First-principles data

1. SiOCH model surface of methylated a-SiO2 (2.8 Si-CH3/nm², 1.4 OH/nm²), reaction Ru(tmm)(CO)3 → Ru(tmm)(CO)2* + CO (Ru(tmm)(CO)3 = tricarbonyl(trimethylenemethane)ruthenium) at a full inhibitor layer of butyltrihydroxysilane (bound by Si(nBu)(OH)3 → SiC4H11O3* + H*; 2.8 per nm²), less one molecule per cell,, 1.45 nm² periodic slab model: optB88-vdW//r2SCAN+rVV10 (remark: not checked against measurements; one patch of a glass that a learned potential made; the slab may have a lower form) energy of the adsorbed products relative to the separated reactants 0.77 eV, overall reaction energy, separated reactants to separated products 1.07 eV
2. CH3CH(CH3)NCHCNC(CH2)CH3(a) → CH3CH(CH3)NCHCNC(CH2)CH2(a) + H(a) on the Ni(111) facet: optB88-vdW//rev-vdW-DF2 (remark: not checked against measurements) Δ_rE for separately adsorbed species -0.12 eV
3. non-crystalline HfO2 with 6.7 surface OH groups per square nanometer, reaction [I]* + Hf(NMe2)4 → NMe2* + [I]Hf(NMe2)3 (Hf(NMe2)4 = tetrakis(dimethylamido)hafnium) at a full inhibitor layer of iodoethane (bound by EtI → C2H5* + I*; 1.7 per nm²), less one molecule per cell,, 1.19 nm² periodic slab model: rev-vdW-DF2//r2SCAN+rVV10 (remark: not checked against measurements; in the adsorbed product the ligand only bridges to the surface; one patch of a glass that a learned potential made; other bonds change too) energy of the adsorbed products relative to the separated reactants -1.55 eV
4. dissociation of adsorbed CH2CH into adsorbed CH2C and adsorbed H on the Ru/Si-terminated (110) surface of CsCl-type RuSi: RPBE//rev-vdW-DF2 (remark: not checked against measurements) Δ_rE for separately adsorbed species 0.08 eV
5. elementary step SiH3SiH* → SiH3* + SiH* on CoSi(100) with mixed Co/Si termination: RPBE//rev-vdW-DF2 (remark: not checked against measurements) Δ_rE for separately adsorbed species 0.34 eV
6. reaction Ru(PhEt)(chd)* → Ru(PhEt)* + chd* on Ru(0001), PhEt: ethylbenzene, chd: 1,3-cyclohexadiene: r2SCAN+rVV10//rev-vdW-DF2 (remark: this method puts whole depositions too far uphill) Δ_rE for separately adsorbed species -2.41 eV
7. the reaction CHOH* → CH* + OH* on Mo(110): rev-vdW-DF2 (remark: not checked against measurements) Δ_rE for separately adsorbed species -2.20 eV
8. reaction Ir(EtCp)(cod)* → Ir(cod)* + (EtCp)* on Al/Ir-terminated IrAl(110), cod: 1,5-cyclooctadiene: optB88-vdW//rev-vdW-DF2 (remark: this method puts whole depositions too far uphill) Δ_rE for separately adsorbed species -1.89 eV
9. bare Si(001)-2×1 surface, reaction GeH4(g) → GeH3* + H* (dissociative adsorption) at facing atoms of two dimer rows (bare Si and bare Si), 2.36 nm² simulation cell: RPBE//r2SCAN+rVV10 (remark: not checked against measurements; a state with two lone dangling bonds may have a lower, spin-polarized form) ΔE_rxn from the separated reactants to the product -1.38 eV
10. the reaction Co(cyclo[CCHCHCHCH])* → Co* + cyclo[CCHCHCHCH]* on Si-terminated CoSi2(111): RPBE//rev-vdW-DF2 (remark: this method puts whole depositions too far uphill) Δ_rE for separately adsorbed species 0.50 eV
11. reaction HiPr-amd* → iPr-amd* + H* on Al-terminated θ-CuAl2(001), HiPr-amd: N,N'-diisopropylacetamidine, iPr-amd: N,N'-diisopropylacetamidinate: optB88-vdW//rev-vdW-DF2 (remark: not checked against measurements) Δ_rE for separately adsorbed species -0.24 eV
12. amorphous Si3N4 with surface densities of 4.3 NH2 and 4.3 NH per nm², reaction N-H* + SiH3(NSi2H6) → N-SiH2(NSi2H6)* + H2, 1.16 nm² periodic slab model: rev-vdW-DF2//r2SCAN+rVV10 (remark: not checked against measurements; its edge-sharing tetrahedra may be unusually reactive; one patch of a glass that a learned potential made; the slab has a lower form) energy of the adsorbed products relative to the separated reactants -0.99 eV, overall reaction energy, separated reactants to separated products -0.90 eV, E_des of the gaseous product 0.09 eV
13. cleavage of fluorine from surface-bound SiF3N(CH3)2, with SiF2N(CH3)2 and F both staying adsorbed, on NbSi2(10-12) terminated by silicon: optB88-vdW//rev-vdW-DF2 (remark: not checked against measurements) Δ_rE for separately adsorbed species -0.73 eV
14. pristine Cu(111), reaction HfCl4 → HfCl3* + Cl* at a full inhibitor layer of 2,2,6,6-tetramethyl-3,5-heptanedione (enol) (bound by Hthd → C11H19O2* + ½ H2; 1.3 per nm²), 1.48 nm² periodic slab model: rev-vdW-DF2//r2SCAN+rVV10 (remark: not checked against measurements; the inhibitors move aside, over an unknown barrier) energy of the adsorbed products relative to the separated reactants -2.56 eV
15. non-crystalline Al2O3 with 7.2 surface OH groups per square nanometer, reaction OH* + nPrCOOH → C4H7O2* + H2O (nPrCOOH = butanoic acid), 1.11 nm² periodic slab model: rev-vdW-DF2//r2SCAN+rVV10 (remark: not checked against measurements; one patch of a glass that a learned potential made; the slab has a lower form) energy of the adsorbed products relative to the separated reactants -0.98 eV, E(separated products) − E(separated reactants), with the surface annealed -0.77 eV
16. RhH(CO)3(a) → RhH(CO)2(a) + CO(a) on the rhodium (111) surface: r2SCAN+rVV10//rev-vdW-DF2 (remark: this method puts whole depositions too far uphill; the slab's lower magnetic state isn't used) Δ_rE for separately adsorbed species -0.49 eV
17. the reaction CH2C(CH)CH* → CHC(CH)CH* + H* on Si-terminated hexagonal MoSi2(10-11): optB88-vdW//rev-vdW-DF2 (remark: not checked against measurements) Δ_rE for separately adsorbed species 0.16 eV
18. decomposition of adsorbed CH2C to adsorbed CH2 and adsorbed atomic carbon on Si-terminated Mo3Si(110): RPBE//rev-vdW-DF2 (remark: not checked against measurements) Δ_rE for separately adsorbed species 1.20 eV
19. the reaction Ta(NH)Br2* → Ta(HBr)NBr* on N-terminated ε-TaN(10-11): r2SCAN+rVV10//rev-vdW-DF2 (remark: this method puts whole depositions too far uphill) Δ_rE for separately adsorbed species 2.42 eV
20. CH3C(O)NCH(a) → CH3C(O)NC(a) + H(a) on the Ir(111) facet: optB88-vdW//rev-vdW-DF2 (remark: not checked against measurements) Δ_rE for separately adsorbed species -0.28 eV
21. the reaction AlHBr* → AlBr* + H* on Al-terminated Al3Ti(110): optB88-vdW//rev-vdW-DF2 (remark: this method puts whole depositions too far uphill) Δ_rE for separately adsorbed species 0.09 eV
22. the reaction Ti(CH3CH(CH3)O)4* → Ti(CH3CH(CH3)O)3(CH3C(CH3)O)* + H* on Si-terminated C54-TiSi2(111): r2SCAN+rVV10//rev-vdW-DF2 (remark: this method puts whole depositions too far uphill) Δ_rE for separately adsorbed species 0.63 eV
23. elementary step CHCHCHCH* → CHCHCH* + CH* on TiN(100) with mixed N/Ti termination: optB88-vdW//rev-vdW-DF2 (remark: not checked against measurements) Δ_rE for separately adsorbed species 1.45 eV
24. a-SiCN:H with 39 at.% H (modeled as Si36N22C28H54), reaction Si-C + HF → Si-F + H-C of one molecule with one Si-C bond, at one 1.89 Å Si–C bond selected for a low-energy product, attacked Si coordinated by 1 H, 1 N and 2 C, leaving C by 1 H and 3 Si at 90°, 110° and 146° to that bond: PBE0-D3(BJ) on r2SCAN+rVV10 geometries (remark: the same calculation in r2SCAN+rVV10 missed its lab check on reaction energies; the glass is a bond-switching model) ΔE_r with respect to the isolated gas molecule and the empty glass host (exothermic if < 0) -2.48 eV